crystal & space group & system & method & remark & result \\
\hline
ordered Hf$_{0.5}$Ti$_{0.5}$Ta$_{3}$Si$_{2}$ & Amm2, no. 38 & - & DFT (PBEsol) & - & density of states within about 0.4 eV of the Fermi level 0.586 states/eV per atom; shear modulus (Hill average) 125.9 GPa; Young's modulus (Hill average) 314.0 GPa; highest zone-centre vibration of the computed cell 437.1 cm⁻¹; energy of mixing from HfTa3Si2 and TiTa3Si2 in the Fmm2 structure 0.442 meV/atom; Poisson's ratio (Hill average) 0.247 \\
Ag3Tl3Te5Se & Cm & - & r2SCAN meta-GGA & - & density of states within about 0.4 eV of the Fermi level 0.609 states/eV per atom; highest zone-centre vibration of the computed cell 124.2 cm⁻¹; energy of mixing from AgTlSe2 and AgTlTe2 in the R-3m structure 3.200 meV/atom \\
Fe$_{2}$Rh$_{4}$SnPb & Cmmm, no. 65 & - & HSE06 hybrid DFT & - & density of states within about 0.4 eV of the Fermi level 0.241 states/eV per atom; spin polarisation near the Fermi level -9.09 %; highest zone-centre vibration of the computed cell 233.7 cm⁻¹; largest spin moment on one atom 3.622 μB; energy of mixing from FeRh2Sn and FeRh2Pb in the I4/mmm structure 2.040 meV/atom \\
Sn$_{3}$Pb & Pm-3m, no. 221 & - & DFT-LDA & doubtful & density of states within about 0.4 eV of the Fermi level 0.460 states/eV per atom \\
niobium monoselenide & P-6m2, no. 187 & - & DFT-LDA & - & density of states within about 0.4 eV of the Fermi level 0.707 states/eV per atom \\
FeCoNi$_{2}$ & P4/mmm, no. 123 & - & HSE06 hybrid DFT & - & density of states within about 0.4 eV of the Fermi level 0.346 states/eV per atom; spin polarisation near the Fermi level -34.83 %; largest spin moment on one atom 3.351 μB \\
HfScB4 & P6/mmm & 2 + 2 superlattice & DFT (PBEsol) & - & density of states within about 0.4 eV of the Fermi level 0.202 states/eV per atom \\
BaYLi2 & P4/mmm & - & DFT (PBEsol) & - & density of states within about 0.4 eV of the Fermi level 1.282 states/eV per atom; highest zone-centre vibration of the computed cell 288.5 cm⁻¹ \\
Fe$_{4}$CoNi & P2/m, no. 10 & - & DFT (PBEsol) & - & density of states within about 0.4 eV of the Fermi level 0.997 states/eV per atom; spin polarisation near the Fermi level -52.45 %; highest zone-centre vibration of the computed cell 314.0 cm⁻¹; largest spin moment on one atom 2.619 μB \\
Pb$_{6}$S$_{5}$ & C2/m, no. 12 & - & AM05 & - & density of states within about 0.4 eV of the Fermi level 0.190 states/eV per atom \\
Zr$_{2}$TiMo$_{3}$N$_{6}$ & P312, no. 149 & - & optB86b-vdW & - & density of states within about 0.4 eV of the Fermi level 0.344 states/eV per atom \\
SrMgAg2AlIn & C2/m & - & AM05 & - & density of states within about 0.4 eV of the Fermi level 0.416 states/eV per atom \\
SrWO$_{3}$ & Pm-3m, no. 221 & - & r2SCAN meta-GGA & - & density of states within about 0.4 eV of the Fermi level 0.331 states/eV per atom; highest zone-centre vibration of the computed cell 722.8 cm⁻¹ \\
Mg3Mn2FePt6 & Cmmm & - & DFT-LDA & not the ground state & density of states within about 0.4 eV of the Fermi level 0.573 states/eV per atom; spin polarisation near the Fermi level -38.55 %; largest spin moment on one atom 3.795 μB \\
Ni10SnGe & C2/m & - & r2SCAN meta-GGA & doubtful: the cells may be in different spin or electronic states, so their differences needn't come from the stated change & density of states within about 0.4 eV of the Fermi level 0.897 states/eV per atom; energy of mixing from Ni5Sn and Ni5Ge in the Cmmm structure 5.328 meV/atom \\
Zr2Pt2S2Te5Se & Cm & - & MS-PBEl & - & density of states within about 0.4 eV of the Fermi level 0.245 states/eV per atom \\
ordered Ti$_{3}$Mo$_{0.5}$W$_{0.5}$Co$_{2}$ & I4/mmm, no. 139 & - & SCAN & - & density of states within about 0.4 eV of the Fermi level 0.878 states/eV per atom \\
HfMoGe & Pnma, no. 62 & +1% uniaxial deformation along [010] & r2SCAN+D3(BJ) & - & density of states within about 0.4 eV of the Fermi level 0.408 states/eV per atom; energy relative to the unstrained cell 0.737 meV/atom; uniaxial stress, positive in tension 1.477 GPa \\
TaNb$_{5}$S$_{6}$ & P-31m, no. 162 & ε$_{biax}$ = +1% in the (0001) plane & r2SCAN+SOC & - & density of states within about 0.4 eV of the Fermi level 0.600 states/eV per atom; energy relative to the unstrained cell 2.685 meV/atom; mean in-plane stress, positive in tension 2.922 GPa \\
Sr$_{4}$NiPtZn$_{2}$N$_{2}$ & I4/mmm, no. 139 & - & MS-B86bl & - & density of states within about 0.4 eV of the Fermi level 0.662 states/eV per atom; energy of mixing from Sr2NiZnN and Sr2PtZnN in the P4/mmm structure -7.315 meV/atom \\
Co$_{2}$RhNi$_{3}$Mg$_{6}$ & Immm, no. 71 & - & TM & - & density of states within about 0.4 eV of the Fermi level 0.719 states/eV per atom \\
Mn2Co2HfZrSi4 & C222 & - & r2SCAN+rVV10 & - & density of states within about 0.4 eV of the Fermi level 0.721 states/eV per atom \\
Ti3Nb2AlRu6 & C2/m & - & WC & - & density of states within about 0.4 eV of the Fermi level 0.503 states/eV per atom \\
FeCu$_{3}$ & P4/mmm, no. 123 & - & TM & - & density of states within about 0.4 eV of the Fermi level 0.788 states/eV per atom; largest spin moment on one atom 2.758 μB \\